Simulation summary

potassium indium telluride KInTe2 in I4/mcm, No. 140
functional: DFT-r2SCAN
calculated density: 4.82 g/cm³
E_hull (compound itself excluded from the hull): -80 meV atom⁻¹
crystal binding energy relative to isolated atoms: 2.84 eV per atom

Ta-Co-Ir compound Ta2Co5Ir in P4/mmm, No. 123
functional: DFT-r2SCAN
mean atomic volume: 12.5 Å³/atom